With DFT (PBEsol), we obtain for a neutral vanadium-on-manganese antisite in orthorhombic V₆MnRu in Amm2, no. 38 (calculated in a cell of 32 atoms) a density of states within about 0.4 eV of the Fermi level of 0.933 states/eV per atom.
With DFT (r2SCAN), we obtain for the (010) facet of monoclinic ordered Ga₀.₂Al₀.₈P₀.₈As₀.₂ in Cm, no. 8 (5.8 Å thick film) a surface energy of 1.03 J/m².
Calculations on Ti5Ru in P63/mmc with r2SCAN+SOC (remark: doubtful: it includes the strain energy of another functional's geometry) yield a formation energy of -0.18 eV per atom.
Calculations on orthorhombic Ta₃Mn₃Co₃AlGa₂ in Imm2, no. 44 with r2SCAN+rVV10 yield a volume of 12.7 Å³ per atom.
Calculations on trigonal AgCuAl₃ in P3̄m1, no. 164 with EAM (force field) yield an elastic constant C11 of 30.17 GPa, an elastic constant C12 of 116.5 GPa, an elastic constant C13 of 59.83 GPa, an elastic constant C33 of 64.30 GPa and an elastic constant C44 of -8.16 GPa.
With mBEEF, we obtain for rhombohedral CaTlInPbBr₆ in R3, no. 146 (remark: doubtful) an electron effective mass of 1.23 electron masses.
With r2SCAN+D3(BJ), we obtain for YAlN2 in Pna21 a calculated band gap of 2.80 eV.
Calculations on the (001) surface of TaPd2 in I4/mmm (16.7 Å film) with optPBE-vdW yield a work function of 5.24 eV.